{"compound": "LaRuSi", "space_group": "I41md", "method": "GGA-PBE", "energy of formation [eV/atom]": -0.60}
{"compound": "tetragonal PtBaSi3", "space_group": "I4mm, #107", "method": "r²SCAN", "energy of formation [eV/atom]": -0.64}
{"compound": "monoclinic CdGeO3", "space_group": "C2/c, #15", "method": "HSE", "energy of formation [eV/atom]": -1.51}
{"compound": "rhombohedral Zr4C3O", "space_group": "R-3m, #166", "method": "r²SCAN", "energy of formation [eV/atom]": -1.49}
{"compound": "Hg26Pb15Se11", "space_group": "P4/mmm", "method": "r²SCAN", "energy of formation [eV/atom]": -0.26}
{"compound": "hexagonal RhLi", "space_group": "P-6m2, #187", "method": "r²SCAN", "energy of formation [eV/atom]": -0.17}
{"compound": "Mg6SbPN2", "space_group": "R32", "method": "r²SCAN", "energy of formation [eV/atom]": -0.80}
{"compound": "LaTcPO", "space_group": "P4/nmm", "method": "GGA-PBEsol", "energy of formation [eV/atom]": -1.97}
{"compound": "Pd2TiTe2", "space_group": "P-4m2", "method": "GGA-PBEsol", "energy of formation [eV/atom]": -0.54}
{"compound": "monoclinic Y2C3N6", "space_group": "C2/m, #12", "method": "r²SCAN", "energy of formation [eV/atom]": -0.94}
{"compound": "orthorhombic SnPb2Cl6", "space_group": "P2_12_12_1, #19", "method": "r2SCAN+rVV10", "energy of formation [eV/atom]": -1.38}
{"compound": "rhombohedral Li5NCl2", "space_group": "R-3m, #166", "method": "r2SCAN+D4", "energy of formation [eV/atom]": -1.30}
{"compound": "orthorhombic AlInSiO4", "space_group": "Pna2_1, #33", "method": "r2SCANh", "energy of formation [eV/atom]": -2.69}
{"compound": "hexagonal BiPtAc", "space_group": "P6_3mc, #186", "method": "r²SCAN", "energy of formation [eV/atom]": -1.07}
{"compound": "tetragonal AlNaPo2", "space_group": "I4/mcm, #140", "method": "r2SCAN+rVV10", "energy of formation [eV/atom]": -0.58}
{"compound": "CsRbCl2", "space_group": "P4/mmm", "method": "r2SCAN+rVV10", "energy of formation [eV/atom]": -2.31}
{"compound": "tetragonal CdK2Ge2F12", "space_group": "P-4, #81", "method": "r²SCAN", "energy of formation [eV/atom]": -2.80}
{"compound": "rhombohedral BaLi4P2", "space_group": "R-3m, #166", "method": "r²SCAN", "energy of formation [eV/atom]": -0.94}
{"compound": "AcBr3", "space_group": "P63/m", "method": "r2SCAN+rVV10", "energy of formation [eV/atom]": -2.39}
{"compound": "orthorhombic CdZr", "space_group": "Pmma, #51", "method": "r²SCAN", "energy of formation [eV/atom]": -0.12}
{"compound": "tetragonal K2CsBP2", "space_group": "I4/mmm, #139", "method": "r2SCAN+rVV10", "energy of formation [eV/atom]": -0.49}
{"compound": "trigonal CdLiCsS2", "space_group": "P3m1, #156", "method": "r²SCAN", "energy of formation [eV/atom]": -1.21}
{"compound": "trigonal Al2LaGe2", "space_group": "P-3m1, #164", "method": "r²SCAN", "energy of formation [eV/atom]": -0.55}
{"compound": "tetragonal Cu2KAs2", "space_group": "I4/mmm, #139", "method": "rev-vdW-DF2", "energy of formation [eV/atom]": -0.23}
{"compound": "hexagonal CrCl3", "space_group": "P6_3/mcm, #193", "method": "r2SCAN+rVV10", "energy of formation [eV/atom]": -1.55, "observed": "CrCl3 (phase not stated): formation enthalpy = -556.5 kJ/mol (298 K)"}
{"compound": "monoclinic NaMoO6P", "space_group": "P2_1/c, #14", "method": "r²SCAN", "energy of formation [eV/atom]": -2.29}
{"compound": "tetragonal PtLa2BaO5", "space_group": "P4/mbm, #127", "method": "r²SCAN", "energy of formation [eV/atom]": -2.90}
{"compound": "tetragonal LuHS", "space_group": "P4/nmm, #129", "method": "r2SCAN+D4", "energy of formation [eV/atom]": -1.66}
{"compound": "Mg3ZnTe", "space_group": "R3m", "method": "r2SCAN+rVV10", "energy of formation [eV/atom]": -0.20}
{"compound": "tetragonal AuAgK2H6", "space_group": "I4/mmm, #139", "method": "HSE", "energy of formation [eV/atom]": -0.12}
{"compound": "tetragonal BeLiP", "space_group": "P4/nmm, #129", "method": "r2SCAN+rVV10", "energy of formation [eV/atom]": -0.66}
{"compound": "monoclinic MoMgCa2O6", "space_group": "P2_1/c, #14", "method": "r2SCAN+U", "energy of formation [eV/atom]": -2.87}